DFT results

* Al₂NiPt, (110) surface slab, ca. 8 Å thick: DFT-HSE06 theoretical band gap 0.00 eV
* Ge₈Ru₂AsP₇ in P1, triclinic, dopants on nearby sites: r2SCAN+D3(BJ)-ATM (remark: doubtful: it includes the strain energy of another functional's geometry) interaction energy of the pair (negative for attraction) 0.004 eV